DFT results

| formula | symmetry | case | theory | remark | result |
|---|---|---|---|---|---|
| AuAl | P21/m | +1.5% uniaxial strain along [001], other dimensions held | PET-OMAD-S (machine-learned potential) | doubtful: it relaxed to a cell whose proportions differ from the given one's by over 8% | energy relative to the unstrained structure 1.767 meV per atom; uniaxial stress (+ tensile, − compressive) 2.176 GPa |
| beta-cristobalite SiO2 | I-42d | +2.4% biaxial strain in the (100) plane, other dimensions held | PBEsol | - | energy relative to the unstrained structure 4.735 meV per atom; mean biaxial stress (tension positive) 2.318 GPa |
| MoRu6 | C2/m | -2.4% biaxial strain in the (001) plane, other dimensions held | GFN1-xTB (tight binding) | - | energy relative to the unstrained structure 21.72 meV per atom; mean biaxial stress (tension positive) -10.95 GPa |
| Ti3Co2PtSi3 | Cm | +3% uniaxial strain along [001] | CHGNet 0.3.0 (machine-learned potential) | - | energy relative to the unstrained structure 3.524 meV per atom; uniaxial stress (+ tensile, − compressive) 2.540 GPa |
| AuCu3 | I4/mmm | +4.5% uniaxial strain along [001] | PET-OMat-S (machine-learned potential) | - | energy relative to the unstrained structure 6.086 meV per atom; uniaxial stress (+ tensile, − compressive) 3.502 GPa |
| GaAlPAs | Pmm2 | +2.25% biaxial strain in the (100) plane | SevenNet-l3i5+D3(BJ) (machine-learned potential) | - | energy relative to the unstrained structure 9.596 meV per atom; mean biaxial stress (tension positive) 3.158 GPa |
| InGeP | P3m1 | -0.75% biaxial strain in the (0001) plane | PET-OMat-S (machine-learned potential) | - | energy relative to the unstrained structure 1.174 meV per atom; mean biaxial stress (tension positive) -0.985 GPa |
| VMn2GaO6 | R3 | +0.8% biaxial strain in the (0001) plane | MACE-MPA-0 (machine-learned potential) | - | energy relative to the unstrained structure 1.232 meV per atom; mean biaxial stress (tension positive) 2.268 GPa |
| Pt3AuPd2Cu6 | I4mm | +1.5% biaxial strain in the (100) plane | r²SCAN | - | energy relative to the unstrained structure 3.827 meV per atom; mean biaxial stress (tension positive) 2.825 GPa |
| C6F4I2 | P21/c | +2% biaxial strain in the (001) plane, other dimensions held | PET-MAD-S 1.6+D3(BJ) (machine-learned potential) | - | energy relative to the unstrained structure 0.915 meV per atom; mean biaxial stress (tension positive) 0.358 GPa |
| MoRuCo | P63/mmc | +0.75% uniaxial strain along [1-100] | MACE-MPA-0 (machine-learned potential) | - | energy relative to the unstrained structure 0.780 meV per atom; uniaxial stress (+ tensile, − compressive) 2.487 GPa |
| 21R-silicon carbide | - | +6.75% shear strain between [1-100] and [0001] | MEAM (force field) | - | energy relative to the unstrained structure 17.33 meV per atom; τ_shear 8.184 GPa |
| RbIBr2 (rubidium dibromoiodide) | R-3m | -1.2% uniaxial strain along [0001] | r²SCAN | - | energy relative to the unstrained structure 0.200 meV per atom; uniaxial stress (+ tensile, − compressive) -0.104 GPa |
| Ti3Pd2PtIn3 | P-62m | +2.4% uniaxial strain along [0001] | PET-OMat-S (machine-learned potential) | - | energy relative to the unstrained structure 0.646 meV per atom; uniaxial stress (+ tensile, − compressive) 0.557 GPa |
| Ca2Ti2SnO8 | C2/m | +1.5% uniaxial strain along [001] | MACE-MPA-0+D3(BJ) (machine-learned potential) | - | energy relative to the unstrained structure 1.558 meV per atom; uniaxial stress (+ tensile, − compressive) 2.571 GPa |
| Ta2Co | I4/mcm | +1.6% uniaxial strain along [001], other dimensions held | EAM (force field) | - | energy relative to the unstrained structure 2.357 meV per atom; uniaxial stress (+ tensile, − compressive) 2.937 GPa |